Calculated properties

* tungsten substituted for aluminum at the coincidence-site-lattice (CSL) interface of NiAl(110) and Ru(0001), one solute atom per 0.93 nm², matched at 8:15 surface cells, rotated by 30°, Ru strained by -0.2% and -2.2%: DFT (r2SCAN) (remark: not checked against measurements; an idealized interface, with no sites tried inside the Ru; the conductor would break within itself first) free-surface segregation energy from a substitutional site in bulk NiAl (negative if bound) (solute on the Ru fracture surface) 1.85 eV
* S substituted at Al sites of the NiAl(110)/wurtzite AlN(000-1) coincidence interface, N-terminated on the AlN side, one solute atom per 0.93 nm², matched at 8:11 surface cells, rotated by 12.4°, AlN strained by 3.7% and -2.7%: DFT (r2SCAN) (remark: not checked against measurements; an idealized interface, with no sites tried inside the AlN; a lower, rearranged form isn't counted; the conductor would break within itself first) free-surface segregation energy from a substitutional site in bulk NiAl (negative if bound) (solute on the NiAl fracture surface) -3.43 eV
* Ni-site Mn at the commensurate NiAl(110)/TaN(0001) heterointerface, with TaN in the WC structure type and Ta-terminated, one solute atom per 1.51 nm², matched at 13:20 surface cells, rotated by 16.1°, TaN strained by 1.5% and -0.6%: DFT (r2SCAN) (remark: not checked against measurements; an idealized interface, with no sites tried inside the TaN; the host has moments that may be an artifact; the conductor would break within itself first) free-surface segregation energy from a substitutional site in bulk NiAl (negative if bound) (solute on the TaN fracture surface) -0.33 eV